First-principles data

low-cristobalite SiO2(101) with surface fluorine at an areal density of 4.9 nm⁻², C atom (bonded to 3 H and Al; one of 2 alike) of intact adsorbed AlMe2Cl, adsorbate coverage of 0.61 per nm² by PBEsol ΔSCF on r2SCAN+rVV10 geometries (remark: its lab check passed, but had no case like this) → C 1s binding energy (referenced to the vacuum level of the adsorbate-free surface, calibrated to one measured line) 289.16 eV